Crystal & Symmetry & System & Functional & Remark & Result \\
\hline
Pt2S6Zr & C2/m, No. 12 & - & r2SCAN+D3(BJ) & - & hole mass (harmonic mean over directions) 1.448 m_e \\
AgCsMgSe2 & Cmme, No. 67 & - & DFT-HSE06 & - & highest zone-centre vibration of the computed cell 335.1 cm⁻¹ \\
TlVBr6 & C2/m & - & DFT-r2SCAN & without LO-TO splitting & top optical phonon 236 cm⁻¹ \\
Cs2Sn2Cl5I & Amm2 & -1% biaxial strain in the (001) plane & DFT-HSE06 & - & calculated smallest direct gap 1.887 eV; energy relative to the unstrained cell 1.152 meV/atom; mean in-plane stress, positive in tension -0.494 GPa \\